First-principles data

Calculations on Me-amd adsorbed on Sc/Si-terminated ScSi(010) (axes c < a < b) (Me-amd: N,N'-dimethylacetamidinate) with rev-vdW-DF2 (remark: the program warned about an electronic state) yield a nearest-neighbour N_ads–Sc_surf distance of 2.17 Å, a longest C-N bond length in the adsorbate of 1.46 Å and a C-C bond length of the adsorbed species of 1.51 Å.